DFT results

We ran r²SCAN+rVV10 on a (110) slab of Mg<sub>2</sub>(CH<sub>2</sub>O<sub>2</sub>N)(BO<sub>3</sub>) in Ama2 (remark: perhaps lowered by a distortion) and found that its surface energy per unit area is 0.62 J/m².
We ran r²SCAN+D4 on a (0001) slab of As2 Te3 in P6<sub>3</sub> and found that its surface energy per unit area is 0.16 J/m².
When a (10-14) slab of Al1 Cu1 La2 O6 in R-3 is calculated with r²SCAN+U, the surface energy per unit area is 1.32 J/m².
We ran DFT-r2SCAN on a (0001) slab of Mn7 Nb3 W3 in R3m and found that its surface energy per unit area is 2.65 J/m².
When the (001) surface of CoPd5ZnS2 in I-4m2 (no spin) is calculated with DFT-PBEsol, the surface energy per unit area is 0.71 J/m².
When a (310) slab of γ-Ge<sub>3</sub>N<sub>4</sub> is calculated with DFT-r2SCAN, the surface energy per unit area is 2.00 J/m².
We ran DFT-r2SCAN on a (11-23) slab of Bi1 Hg3 I1 Se4 in P6<sub>3</sub>mc and found that its surface energy per unit area is 0.25 J/m².
We ran DFT-r2SCAN on a (0001) slab of Li1 S3 Sc2 in P-3m1 and found that its surface energy per unit area is 0.47 J/m².
When a (111) slab of D03 Ta<sub>3</sub>W is calculated with DFT-r2SCAN, the surface energy per unit area is 3.16 J/m².
We ran DFT-r2SCAN on a (210) slab of Be1 Nb6 Sn1 in Pm-3 and found that its surface energy per unit area is 1.84 J/m².
When a (01-13) slab of Fe2 Li2 O9 Ru2 in P3c1 is calculated with DFT-r2SCAN (remark: may be polar), the surface energy per unit area is 1.28 J/m².
When the (0001) surface of BaIn2Sn2Sb2 in R-3m is calculated with DFT-r2SCAN, the surface energy per unit area is 0.64 J/m².
We ran DFT-r2SCAN on the (110) surface of CsNa3S10 in P21/c and found that its surface energy per unit area is 0.19 J/m².
We ran DFT-r2SCAN on the (21-30) surface of LiBa3RuIrO9 in P63mc and found that its surface energy per unit area is 0.78 J/m².
We ran r²SCAN+rVV10 on a (010) slab of Bi3 Rh1 Ti1 in Cmmm and found that its surface energy per unit area is 0.27 J/m².
We ran DFT-r2SCAN on a (113) slab of Mn1 Mo1 in Cmme and found that its surface energy per unit area is 2.32 J/m².
We ran r²SCAN+rVV10 on a (201) slab of Br2 Cl4 O1 Ru2 in Cm and found that its surface energy per unit area is 0.18 J/m².
When a (110) slab of Li3 Nb1 Te4 in P-43m is calculated with DFT-r2SCAN (remark: may be polar), the surface energy per unit area is 0.47 J/m².
When a (10-11) slab of C2 Tc3 W1 in P-6m2 is calculated with DFT-r2SCAN, the surface energy per unit area is 3.28 J/m².
We ran DFT-r2SCAN on the (301) surface of W2MnB2 in P4/mbm and found that its surface energy per unit area is 3.35 J/m².
We ran DFT-PBEsol on a (11-23) slab of Fe4 Nb1 W1 in P6<sub>3</sub>mc and found that its surface energy per unit area is 3.49 J/m².
When a (211) slab of Co5 Si3 in I4/mcm is calculated with DFT-r2SCAN, the surface energy per unit area is 1.87 J/m².
We ran DFT-r2SCAN on a (011) slab of Ge1 S1 Se2 in Pna2<sub>1</sub> and found that its surface energy per unit area is 0.31 J/m².
When a (100) slab of Be1 Na2 O4 Si1 in I-4 is calculated with DFT-r2SCAN, the surface energy per unit area is 0.80 J/m².
When a (112) slab of Co3 Fe5 Ni2 in P2/m is calculated with DFT-r2SCAN, the surface energy per unit area is 2.36 J/m².
We ran DFT-r2SCAN on a (101) slab of Co1 Mn3 in P4/mmm and found that its surface energy per unit area is 2.17 J/m².
When a (110) slab of Si3 Ti1 W4 in I4/mcm is calculated with DFT-r2SCAN, the surface energy per unit area is 2.36 J/m².
When the (110) surface of Ti3Mn4Al in P4/mmm is calculated with DFT-r2SCAN, the surface energy per unit area is 1.74 J/m².
We ran DFT-r2SCAN on the (01-12) surface of La2Pd17 in R-3m and found that its surface energy per unit area is 1.56 J/m².
When a (201) slab of Br1 Cl1 Gd1 in Pm is calculated with r²SCAN+rVV10, the surface energy per unit area is 0.25 J/m².
When the (10-13) surface of WFe2 in P63/mmc is calculated with DFT-r2SCAN, the surface energy per unit area is 2.91 J/m².
When a (001) slab of Br1 Sb1 in P2<sub>1</sub>/m is calculated with r²SCAN+rVV10, the surface energy per unit area is 0.14 J/m².